First-principles data

compound & system & functional & remark & harmonic vibrational frequency [cm-1] & ν̃_harm with H replaced by ²H [cm-1] \\
\hline
α-cristobalite SiO2(101) slab bearing 4.9 single silanols (≡Si-OH) per square nanometer of surface & band of the O-H stretch of weakly hydrogen-bonded OH bonded to Si (the lower in wavenumber of 2 such; one mode per cell) at the reacting site before the step Mg-O-H* + Hf(NMe2)4 → Mg-O-Hf(NMe2)3* + HNMe2 (earlier: MgCp2 binds at O-H and loses Cp as CpH, then H2O replaces the grafted group's Cp with OH, releasing CpH), cell area 1.6 nm² & r²SCAN+rVV10 & such values missed their lab check in r2SCAN+rVV10; other bonds also changed, which the equation doesn't show & 3638 & 2651 \\